DFT results

With r²SCAN+D3(BJ), we obtain for monoclinic ordered Hf₀.₅Zr₀.₅Cl₄ (P2, No. 3) a mixing energy relative to HfCl₄ and ZrCl₄ in the P2/c structure of -0.112 meV/atom.